Computed values

Task: estimate the DFT (LDA) result for orthorhombic InGa3As3Sb (Amm2).
Answer: calculated electronic gap between occupied and empty levels 0.124 eV

Task: estimate the WC result for substitutional Rh on the Ta site in monoclinic TaTe4 (C2/c) (1 in 6).
Answer: calculated electronic gap between occupied and empty levels 0.000 eV

Task: estimate the hybrid DFT (HSE06) result for substitutional In on the Zn site in rhombohedral Ca3ZnMnO6 (R-3c) (1 in 4) (remark: not the ground state).
Answer: calculated electronic gap between occupied and empty levels 1.211 eV, total spin moment m_s of the cell 11 Bohr magnetons and highest spin magnetic moment among all atomic sites 2.939 Bohr magnetons

Task: estimate the DFT (r2SCAN) result for a neutral Ar interstitial in Sr2HgGe (Fm-3m) (32-atom cell).
Answer: calculated electronic gap between occupied and empty levels 0.000 eV

Q: What does hybrid DFT (HSE06) give for substitutional Sn on the Si site in hexagonal WSi2 (16.7% Sn)?
A: The calculated electronic gap between occupied and empty levels is 0.173 eV.

Task: estimate the hybrid DFT (HSE06) result for a neutral Ga-on-As antisite (next to 3 Al and 1 Ga) in GaAl7As4Sb4 (R3) (32-atom cell).
Answer: calculated electronic gap between occupied and empty levels 0.000 eV

Task: estimate the DFT (PBEsol) result for Ti substituting for Si in SiN2 (Pa-3) (1 in 16).
Answer: calculated electronic gap between occupied and empty levels 1.760 eV

Task: estimate the DFT (r2SCAN) result for a neutral Sn-on-Ge antisite (site 3 of 3) in SnGe3S2Se2 (R3m) (32-atom cell) (remark: doubtful: it relaxed to a cell whose proportions differ from the given one's by over 8%).
Answer: calculated electronic gap between occupied and empty levels 0.173 eV

Q: What does optB88-vdW give for substitutional Sb on the S site (site 5 of 8) in trigonal Sn2WMoS8 (P3m1) (1 in 32)?
A: The calculated electronic gap between occupied and empty levels is 0.000 eV.

Task: estimate the WC result for a neutral Li interstitial defect in monoclinic In8P5Sb3 (Cm) (32-atom cell).
Answer: calculated electronic gap between occupied and empty levels 0.000 eV

Task: estimate the hybrid DFT (HSE06) result for substitutional As on the S site (next to 6 Pb) in monoclinic Pb3Sn2S5 (C2/m) (1 in 15).
Answer: calculated electronic gap between occupied and empty levels 0.000 eV

Q: What does rev-vdW-DF2 give for substitutional Br on the S site (site 2 of 2) in trigonal Hf3TiS4Se4 (P-3m1) (1 in 12)?
A: The calculated electronic gap between occupied and empty levels is 0.000 eV.

Task: estimate the hybrid DFT (HSE06) result for Ge substituting for N in CsNO2 (P3121) (5.56% Ge).
Answer: calculated electronic gap between occupied and empty levels 2.230 eV, total spin moment m_s of the cell 1 Bohr magnetons and highest spin magnetic moment among all atomic sites 0.229 Bohr magnetons

Task: estimate the DFT (r2SCAN) result for substitutional Bi on the Sb site (next to 4 Ga) in trigonal GaAlAsSb (P3m1) (1 in 9).
Answer: calculated electronic gap between occupied and empty levels 0.000 eV

Q: What does DFT (r2SCAN) give for S substituting for Te (3-fold site) in Sb4Te3 (R-3m) (1 in 12)?
A: The calculated electronic gap between occupied and empty levels is 0.000 eV.

Q: What does DFT (LDA) give for monoclinic Hg4ZnSe2Te3 (Cm)?
A: The calculated electronic gap between occupied and empty levels is 0.000 eV.